Simulation summary

| Crystal | Space group | Case | Theory | Remark | E_b of interstitial Br to the vacancy (no ZPE, E_b > 0 for attraction) [eV] | E_bind(Br_i–vacancy) incl. ZPE (attraction positive) [eV] |
|---|---|---|---|---|---|---|
| Pd | Fm-3m | Br trapped at a vacancy, Br next to 12 Pd | r2SCAN | not checked against measurements; run without spin, though r2SCAN would give the crystal moments; the small cell strains the interstitial, raising its energy | 3.96 | 4.00 |